Simulation summary

With MACE-MPA-0 (machine-learned potential), we obtain for InLiO (indium lithium oxide) (P-42m) an average volume per atom of 16.8 A^3/atom.
Calculations on Ru2PtNi intermetallic (P3m1) (-0.5% biaxial strain in the (0001) plane) with DFT-r2SCAN (remark: doubtful: the average over energy may be far from the value at the Fermi level itself, and can even change the other way) yield an electronic DOS in a window of about ±0.2 eV centered on the Fermi energy of 1.216 states/eV per atom.
Calculations on Nb3WIr4Si4 (niobium tungsten iridium silicide) (Pm) with DFT-PBEsol yield an average volume per atom of 14.5 A^3/atom.
Calculations on In2AlN3 (indium aluminum nitride) (Cmc21) (-2.4% biaxial strain in the (100) plane, other dimensions held) with DFT-PBE yield an average nearest-neighbor distance of 1.969 angstrom, a smallest first-neighbour distance of indium of 2.150 angstrom and a longest In bond length in the first coordination shell of 2.163 angstrom.
With RPBE, we obtain for tetragonal Fe2BaAs2 (I4/mmm) an electronic DOS in a window of about ±0.2 eV centered on the Fermi energy of 0.935 states/eV per atom and a largest local spin magnetic moment μ_spin of 2.063 Bohr magnetons. When it is measured, the ordered moment is 0.87 μB (for Fe).
Calculations on TiO2 (titanium oxide) (Fm-3m) (on the lattice of ZrO2) with GW (G0W0 from LDA) yield a computed VBM–CBM gap of 1.90 eV. In the lab, unstrained TiO2 (phase not stated) shows a band gap of 3.2 eV (pure).
Calculations on PbCdSeTe (R3m) with DFT-r2SCAN yield an average volume per atom of 28.7 A^3/atom.
Calculations on BaSrTa2O6 (barium strontium tantalum oxide) (Amm2) (+2.4% uniaxial strain along [100]) with PET-MAD-S 1.6 (machine-learned potential) yield a strain energy of 5.081 meV per atom and a uniaxial stress (tension positive) of 5.089 GPa.
With rigid-ion Morse (force field), we obtain for ZnMgLi4SiGeO8 (Pm) (at 4.5 GPa) an average volume per atom of 10.2 A^3/atom.
With DFT-PBE, we obtain for AgCuCl2 (P3m1) a lattice parameter a of 3.938 angstrom, a unit cell dimension c of 6.913 angstrom, a density of 4.334 g/cm^3, an average nearest-neighbor distance of 2.392 angstrom, a smallest first-neighbour distance of chlorine of 2.311 angstrom and a longest Cl bond length in the first coordination shell of 2.553 angstrom.
With EAM (force field), we obtain for L10 PdPt (+0.75% biaxial strain in the (001) plane) a strain energy of 1.052 meV per atom and a direction-averaged in-plane stress σ_ip (positive for tension) of 1.509 GPa.
With PET-OMat-S (machine-learned potential), we obtain for CoPtSi2 (Pmc21) (+3.38% shear strain between [100] and [010]) a strain energy of 5.475 meV per atom and a τ of 3.836 GPa.
Calculations on MoRe3 intermetallic (Pmm2) with DFT-PBE yield a formation energy of 0.13 eV per atom.
With DFT-PBEsol, we obtain for a sheet of GaSe (-1% biaxial strain in its plane) an EA of 3.55 eV.
With revPBE+D3(BJ), we obtain for ZnGeN2 (Ima2) (remark: doubtful: it includes the strain energy of another functional's geometry) a formation energy of 0.27 eV per atom.
With DFT-PBEsol, we obtain for AgFeO2 (R-3m) (+1.5% uniaxial strain along [1-100]) an avg. transverse strain ε_T of -0.576 %.
Calculations on Al2TaNbO8 (aluminum tantalum niobium oxide) (Cm) (+2% biaxial strain in the (010) plane) with DFT-PBE yield a lattice parameter a of 12.50 angstrom, a cell length b of 3.752 angstrom, a unit cell dimension c of 6.654 angstrom, a density of 5.091 g/cm^3, an average nearest-neighbor distance of 1.885 angstrom and a smallest first-neighbour distance of oxygen of 1.808 angstrom.
With DFT (LDA), we obtain for cubic antiperovskite Ba3NAs (-0.5% uniaxial strain along [111]) a computed VBM–CBM gap of 0.00 eV.
With HSE06@PBE, we obtain for BaCaHf2O6 (barium calcium hafnium oxide) (P4/mmm) (at 9 GPa) a computed smallest valence-to-conduction band gap at the same k-point of 5.560 eV.
Calculations on MnCoNi2 intermetallic (Pmmm) with MEAM (force field) yield an average volume per atom of 11.3 A^3/atom.
With optB88-vdW, we obtain for B6N5P (R32) (at 1 GPa) a m_e* of 0.69 mₑ.
With DFT-PBEsol, we obtain for TiBiRu2O6 (R3) (+1% biaxial strain in the (11-20) plane) an average volume per atom of 11.6 A^3/atom.
With DFT-PBE, we obtain for Cd3HgS3Se (P3m1) an average volume per atom of 27.2 A^3/atom.
With DFT-PBE, we obtain for Nb3AsP2 (Cm) (Cm order with 25% unlike pairs) an electronic DOS in a window of about ±0.4 eV centered on the Fermi energy of 0.270 states/eV per atom.
Calculations on Ti2SiGeO8 (Imm2) with LAK yield a formation energy of -2.83 eV per atom.
Calculations on HfNbN2 (hafnium niobium nitride) (P-6m2) (+2% uniaxial strain along [11-20]) with SevenNet-0 (machine-learned potential) (remark: without LO-TO splitting) yield a top zone-centre optical mode of 598 cm⁻¹.
With DFT-PBE, we obtain for ordered Cd0.5Zn0.5O (P3m1) (+1.5% shear strain between [0001] and [1-100]) a strain energy of 0.198 meV per atom and a τ of 0.293 GPa.
With rVV10, we obtain for CoPS3 (C2/m) a magnetization M of 0.20 μB per atom.
With PET-OMat-S (machine-learned potential), we obtain for ordered Ta0.5Nb0.5N (P-6m2) a bulk modulus B of 332 GPa.
With MEAM (force field), we obtain for CoAl3 intermetallic (P4/mmm) (+2.4% biaxial strain in the (001) plane) a lowest q = 0 optical phonon frequency ν_opt (minus sign if imaginary) of 126.2 cm⁻¹.
Calculations on TaSrNO2 (Pmm2) with MACE-MPA-0 (machine-learned potential) (remark: doubtful) yield an average volume per atom of 13.5 A^3/atom.
Calculations on KSn4P3O12 (R3c) (+2.4% biaxial strain in the (0001) plane) with DFT-PBEsol (remark: doubtful: the cells may differ in a second way, such as a distortion that only some of them made, so their differences needn't come from the stated change) yield a m_e* of 1.30 mₑ.